monoclinic HfO2 (P21/c), S on O's site, in its lowest form at each charge
functional: HSE06
remark: the supercell may bias an open shell's anisotropy; not checked against measurements
CTL (0/-1) referenced to the valence band edge, cell volume changed hydrostatically by -1.5%: 5.631 eV
CTL (0/-1) referenced to the valence band edge, cell volume changed hydrostatically by +1.5%: 5.521 eV
defect level E(0/-1) − E_v, (001) biaxial strain of -2%: 5.648 eV
defect level E(0/-1) − E_v, (001) biaxial strain of +2%: 5.512 eV
defect level E(0/-1) − E_v, uniaxially stressed along [100] to -1% strain: 5.628 eV
defect level E(0/-1) − E_v, uniaxially stressed along [100] to +1% strain: 5.510 eV

wurtzite aluminum nitride (P6₃mc), Mg_Al-Va_Al complex, most stable geometry for each charge state
functional: HSE06
remark: the spin is unsure; the pair may not be bound; its two charges lie on unlike sites or axes; not checked against measurements
CTL (-1/-2) referenced to the valence band edge, cell volume changed hydrostatically by -1.5%: 2.320 eV
CTL (-1/-2) referenced to the valence band edge, cell volume changed hydrostatically by +1.5%: 2.294 eV
defect level E(-1/-2) − E_v, (001) biaxial strain of -2%: 2.612 eV
defect level E(-1/-2) − E_v, (001) biaxial strain of +2%: 2.000 eV
(-1/-2) charge transition level above the VBM at -1% strain under uniaxial stress along [100], most favorable defect orientation: 2.354 eV
(-1/-2) charge transition level above the VBM at +1% strain under uniaxial stress along [100], most favorable defect orientation: 2.232 eV

alpha-quartz SiO2 (P3221), B on Si's site next to C on O's site, in its lowest form at each charge
functional: HSE06
remark: the supercell may bias an open shell's anisotropy; its two charges lie on unlike sites or axes; not checked against measurements
CTL (0/-1) referenced to the valence band edge, cell volume changed hydrostatically by -1.5%: 5.228 eV
CTL (0/-1) referenced to the valence band edge, cell volume changed hydrostatically by +1.5%: 5.117 eV
defect level E(0/-1) − E_v, (001) biaxial strain of -2%: 5.484 eV
defect level E(0/-1) − E_v, (001) biaxial strain of +2%: 4.763 eV
(0/-1) charge transition level above the VBM at -1% strain under uniaxial stress along [100], most favorable defect orientation: 5.314 eV
(0/-1) charge transition level above the VBM at +1% strain under uniaxial stress along [100], most favorable defect orientation: 5.110 eV

monoclinic gallia, Ag_Ga defect, most stable geometry for each charge state
functional: HSE06
remark: the supercell may bias an open shell's anisotropy; not checked against measurements
CTL (+1/0) referenced to the valence band edge, cell volume changed hydrostatically by -1.5%: 1.082 eV
CTL (+1/0) referenced to the valence band edge, cell volume changed hydrostatically by +1.5%: 1.002 eV
defect level E(+1/0) − E_v, (001) biaxial strain of -2%: 1.141 eV
defect level E(+1/0) − E_v, (001) biaxial strain of +2%: 0.845 eV
defect level E(+1/0) − E_v, uniaxially stressed along [100] to -1% strain: 1.081 eV
defect level E(+1/0) − E_v, uniaxially stressed along [100] to +1% strain: 1.002 eV

cubic Sc2O3 (Ia-3), interstitial H, in its lowest form at each charge
functional: HSE06
remark: not checked against measurements
CTL (+1/-1) referenced to the valence band edge, cell volume changed hydrostatically by -1.5%: 3.804 eV
CTL (+1/-1) referenced to the valence band edge, cell volume changed hydrostatically by +1.5%: 3.785 eV
E_v-referenced +1/-1 charge-state transition energy at -2% biaxial strain in the (001) plane, most favourable orientation: 3.791 eV
E_v-referenced +1/-1 charge-state transition energy at +2% biaxial strain in the (001) plane, most favourable orientation: 3.716 eV
(+1/-1) charge transition level above the VBM at -1% strain under uniaxial stress along [110], most favorable defect orientation: 3.789 eV
(+1/-1) charge transition level above the VBM at +1% strain under uniaxial stress along [110], most favorable defect orientation: 3.778 eV

A-type lanthanum(III) oxide, Al_La-Va_O complex, most stable geometry for each charge state
functional: HSE06
remark: the supercell may bias an open shell's anisotropy; its two charges lie on unlike sites or axes; not checked against measurements
CTL (+1/0) referenced to the valence band edge, cell volume changed hydrostatically by -1.5%: 4.404 eV
CTL (+1/0) referenced to the valence band edge, cell volume changed hydrostatically by +1.5%: 4.381 eV
defect level E(+1/0) − E_v, (001) biaxial strain of -2%: 4.351 eV
defect level E(+1/0) − E_v, (001) biaxial strain of +2%: 4.286 eV
(+1/0) charge transition level above the VBM at -1% strain under uniaxial stress along [100], most favorable defect orientation: 4.375 eV
(+1/0) charge transition level above the VBM at +1% strain under uniaxial stress along [100], most favorable defect orientation: 4.418 eV

alpha-aluminium oxide, C_O defect, most stable geometry for each charge state
functional: HSE06
remark: the supercell may bias an open shell's anisotropy; not checked against measurements
CTL (-1/-2) referenced to the valence band edge, cell volume changed hydrostatically by -1.5%: 5.526 eV
CTL (-1/-2) referenced to the valence band edge, cell volume changed hydrostatically by +1.5%: 5.274 eV
defect level E(-1/-2) − E_v, (001) biaxial strain of -2%: 5.556 eV
defect level E(-1/-2) − E_v, (001) biaxial strain of +2%: 5.022 eV
(-1/-2) charge transition level above the VBM at -1% strain under uniaxial stress along [100], most favorable defect orientation: 5.405 eV
(-1/-2) charge transition level above the VBM at +1% strain under uniaxial stress along [100], most favorable defect orientation: 5.316 eV

carbon (C) (Fd3̄m), B_C-B_C complex, most stable geometry for each charge state
functional: HSE06
CTL (0/-1) referenced to the valence band edge, cell volume changed hydrostatically by -1.5%: 1.325 eV
CTL (0/-1) referenced to the valence band edge, cell volume changed hydrostatically by +1.5%: 1.365 eV
E_v-referenced 0/-1 charge-state transition energy at -2% biaxial strain in the (001) plane, most favourable orientation: 1.187 eV
E_v-referenced 0/-1 charge-state transition energy at +2% biaxial strain in the (001) plane, most favourable orientation: 1.163 eV
(0/-1) charge transition level above the VBM at -1% strain under uniaxial stress along [110], most favorable defect orientation: 1.294 eV
(0/-1) charge transition level above the VBM at +1% strain under uniaxial stress along [110], most favorable defect orientation: 1.297 eV

hafnium orthosilicate (HfSiO₄) (I4₁/amd), Sn_Hf defect, most stable geometry for each charge state
functional: HSE06
remark: not checked against measurements
CTL (0/-2) referenced to the valence band edge, cell volume changed hydrostatically by -1.5%: 5.324 eV
CTL (0/-2) referenced to the valence band edge, cell volume changed hydrostatically by +1.5%: 4.884 eV
defect level E(0/-2) − E_v, (001) biaxial strain of -2%: 5.527 eV
defect level E(0/-2) − E_v, (001) biaxial strain of +2%: 4.710 eV
(0/-2) charge transition level above the VBM at -1% strain under uniaxial stress along [100], most favorable defect orientation: 5.201 eV
(0/-2) charge transition level above the VBM at +1% strain under uniaxial stress along [100], most favorable defect orientation: 5.008 eV

rutile GeO2 (P42/mnm), As on Ge's site next to F on O's site, in its lowest form at each charge
functional: HSE06
remark: the pair may not be bound; its two charges lie on unlike sites or axes; not checked against measurements
CTL (+2/0) referenced to the valence band edge, cell volume changed hydrostatically by -1.5%: 2.857 eV
CTL (+2/0) referenced to the valence band edge, cell volume changed hydrostatically by +1.5%: 2.672 eV
defect level E(+2/0) − E_v, (001) biaxial strain of -2%: 2.901 eV
defect level E(+2/0) − E_v, (001) biaxial strain of +2%: 2.711 eV
defect level E(+2/0) − E_v, uniaxially stressed along [100] to -1% strain: 2.782 eV
defect level E(+2/0) − E_v, uniaxially stressed along [100] to +1% strain: 2.754 eV

c-boron arsenide, As_B defect, most stable geometry for each charge state
functional: HSE06
remark: not checked against measurements
CTL (+2/+1) referenced to the valence band edge, cell volume changed hydrostatically by -1.5%: 0.820 eV
CTL (+2/+1) referenced to the valence band edge, cell volume changed hydrostatically by +1.5%: 0.805 eV
defect level E(+2/+1) − E_v, (001) biaxial strain of -2%: 0.698 eV
defect level E(+2/+1) − E_v, (001) biaxial strain of +2%: 0.585 eV
defect level E(+2/+1) − E_v, uniaxially stressed along [110] to -1% strain: 0.737 eV
defect level E(+2/+1) − E_v, uniaxially stressed along [110] to +1% strain: 0.748 eV

wurtzite gallium(III) nitride (P6₃mc), Auᵢ defect, most stable geometry for each charge state
functional: HSE06
remark: not checked against measurements
CTL (+1/0) referenced to the valence band edge, cell volume changed hydrostatically by -1.5%: 3.206 eV
defect level E(+1/0) − E_v, (001) biaxial strain of +2%: 2.901 eV
(+1/0) charge transition level above the VBM at -1% strain under uniaxial stress along [100], most favorable defect orientation: 3.197 eV
(+1/0) charge transition level above the VBM at +1% strain under uniaxial stress along [100], most favorable defect orientation: 3.100 eV

BN (F-43m), Co on B's site, in its lowest form at each charge
functional: HSE06
remark: the spin is unsure; not checked against measurements
CTL (0/-1) referenced to the valence band edge, cell volume changed hydrostatically by -1.5%: 2.209 eV
CTL (0/-1) referenced to the valence band edge, cell volume changed hydrostatically by +1.5%: 2.102 eV
E_v-referenced 0/-1 charge-state transition energy at -2% biaxial strain in the (001) plane, most favourable orientation: 2.250 eV
E_v-referenced 0/-1 charge-state transition energy at +2% biaxial strain in the (001) plane, most favourable orientation: 2.033 eV
(0/-1) charge transition level above the VBM at -1% strain under uniaxial stress along [110], most favorable defect orientation: 2.185 eV
(0/-1) charge transition level above the VBM at +1% strain under uniaxial stress along [110], most favorable defect orientation: 2.127 eV

cubic zinc(II) sulfide, Hᵢ-Hᵢ complex, most stable geometry for each charge state
functional: HSE06
remark: the pair may not be bound; not checked against measurements
CTL (+2/0) referenced to the valence band edge, cell volume changed hydrostatically by -1.5%: 0.702 eV
CTL (+2/0) referenced to the valence band edge, cell volume changed hydrostatically by +1.5%: 0.864 eV
E_v-referenced +2/0 charge-state transition energy at -2% biaxial strain in the (001) plane, most favourable orientation: 0.659 eV
E_v-referenced +2/0 charge-state transition energy at +2% biaxial strain in the (001) plane, most favourable orientation: 0.789 eV
(+2/0) charge transition level above the VBM at -1% strain under uniaxial stress along [110], most favorable defect orientation: 0.724 eV
(+2/0) charge transition level above the VBM at +1% strain under uniaxial stress along [110], most favorable defect orientation: 0.788 eV

cubic indium sesquioxide, Au_In defect, most stable geometry for each charge state
functional: HSE06
remark: its two charges lie on unlike sites or axes; not checked against measurements
CTL (+2/0) referenced to the valence band edge, cell volume changed hydrostatically by -1.5%: 1.385 eV
CTL (+2/0) referenced to the valence band edge, cell volume changed hydrostatically by +1.5%: 1.310 eV
E_v-referenced +2/0 charge-state transition energy at -2% biaxial strain in the (001) plane, most favourable orientation: 1.337 eV
E_v-referenced +2/0 charge-state transition energy at +2% biaxial strain in the (001) plane, most favourable orientation: 1.225 eV
(+2/0) charge transition level above the VBM at -1% strain under uniaxial stress along [110], most favorable defect orientation: 1.321 eV
(+2/0) charge transition level above the VBM at +1% strain under uniaxial stress along [110], most favorable defect orientation: 1.314 eV

InGaZnO4 (P2/m), Li on Zn's site next to W on In's site, with its cations ordered, in its lowest form at each charge
functional: HSE06
remark: the supercell may bias an open shell's anisotropy; not checked against measurements
CTL (+1/0) referenced to the valence band edge, cell volume changed hydrostatically by -1.5%: 2.968 eV
defect level E(+1/0) − E_v, (001) biaxial strain of -2%: 3.168 eV
defect level E(+1/0) − E_v, uniaxially stressed along [100] to -1% strain: 3.040 eV
defect level E(+1/0) − E_v, uniaxially stressed along [100] to +1% strain: 2.980 eV